formula	space group	case	theory	remark	result
Bi at the Cu(111)/α-Al2O3(0001) coincidence interface with Al-terminated α-Al2O3	-	1 solute per 0.72 nm², 13:4 surface unit cell match, twist angle 13.9°, Al2O3 strain -4.2% and -4.2%	RPBE	not checked against measurements; an idealized interface, with no sites tried inside the Al2O3; the cell's two interfaces act on each other across the thin layer	E_seg,min (from a bulk Cu substitutional site, negative if bound) -1.34 eV
bare Cu(111)	-	inhibitor layer of benzaldehyde (bound by benzaldehyde → C7H5O* + ½ H2), 1.48 nm² cell	optB88-vdW//r2SCAN+rVV10	r2SCAN+rVV10 missed its lab check on layers' densities and losses; this layer may not form	differential adsorption reaction energy per molecule, 0 → 0.7 molecules/nm² (negative = exothermic) 0.03 eV; differential adsorption reaction energy per molecule, 0.7 → 1.3 molecules/nm² (negative = exothermic) -0.06 eV; differential adsorption reaction energy per molecule, 1.3 → 2 molecules/nm² (negative = exothermic) -0.24 eV; differential adsorption reaction energy per molecule, 2 → 2.7 molecules/nm² (negative = exothermic) -0.35 eV; differential adsorption reaction energy per molecule, 2.7 → 3.4 molecules/nm² (negative = exothermic) -0.51 eV; differential adsorption reaction energy per molecule, 3.4 → 4 molecules/nm² (negative = exothermic) -0.69 eV
borophosphosilicate glass with a 3:2:14 molar ratio of boron to phosphorus to silicon (model composition Si28B6P4O75)	-	reaction P-O + H2 → P-H + H-O of one molecule with one P-O bond, one representative 1.56 Å P–O bond in a 147° P–O–Si linkage, with 4 O ligands on the attacked P and 1 P and 1 Si on the leaving O	rev-vdW-DF2 on r2SCAN+rVV10 geometries	the same calculation in r2SCAN+rVV10 missed its lab check on reaction energies; the glass is a bond-switching model	ΔE_rxn (vs. free molecule + empty glass, negative = favourable) 0.15 eV
bare α-Al2O3(0001)	-	ordered monolayer of the carboxylic acid C13H23F3O2 (R-COOH → RCOO* + H*, R = 12,12,12-trifluorododecyl, H* on a surface anion), 3.41 molecules per nm², 2 per cell	BEEF-vdW on rev-vdW-DF2 geometries	this kind of calculation missed its lab check; such changes were mostly too negative	surface-dipole contribution to the work function change on coating (vacuum-level step, no band bending) 0.54 eV
silicon	-	complex of a substitutional zinc dopant and a substitutional germanium dopant (Zn_Si–Ge_Si), charge +1, spin 3/2, about C3v symmetry, nucleus: Si with 4 Si at 2.35 to 2.36 Å, 3.82 Å from the atom with the most spin, mean of 3 alike	HSE06	the ground state is unsure; probably depends on the cell's size; sensitive to the k-mesh	Voronoi atomic spin population ρ 0.037 electrons; p-projected spin magnetization within the atom's PAW sphere 0.014 electrons; d-projected spin magnetization within the atom's PAW sphere 0.003 electrons
Ir(111) with 3.9×10¹⁴ F/cm² on its terrace	-	etch step *IrF4 + *F → IrF5(g) (the Ir is an adatom, and takes F from the terrace), 1.02 nm^2 surface supercell	r2SCAN+rVV10	-	interatomic Ir-F distance in the activated complex (bond made by the reaction) 2.53 Å; interatomic Ir-F distance in the activated complex (bond cleaved by the reaction) 2.02 Å; lower bound on ν‡, the imaginary frequency at the saddle point 148 cm⁻¹
ordered Hf0.5Zr0.5O2	Pc	zirconium monovacancy (V_Zr), polar orthorhombic phase, Hf and Zr in alternate (001) planes, charge -3, spin 1/2, about C1 symmetry, nucleus: Zr with 7 O at 2.03 to 2.28 Å, 3.2 Å from the atom with the most spin	HSE06	this charge is never the stable one; the isotropic part is numerically unsure by about 3 MHz; the isotropic part lacks core polarization	⁹¹Zr principal hyperfine coupling constant of smallest magnitude 1.52 MHz; intermediate-magnitude principal value of the ⁹¹Zr hyperfine tensor 1.87 MHz; zirconium-91 principal hyperfine coupling (largest in magnitude) 2.05 MHz
bare beta-Si3N4 (0001)	-	band of the antisymmetric C-H stretch of CH3 bonded to N (the higher in wavenumber of 2 such; 4 modes per cell) at the reacting site after the step Hf(NEtMe)4 → Hf(NEtMe)3* + NEtMe*, supercell cross-section 1.5 nm²	r2SCAN+rVV10	such values missed their lab check in r2SCAN+rVV10; the product may have lower forms	intensity-weighted band center in the harmonic approximation 3078 cm⁻¹; anharmonic vibrational frequency in the Morse approximation 2946 cm⁻¹; harmonic vibrational frequency upon H-to-D isotopic substitution 2278 cm⁻¹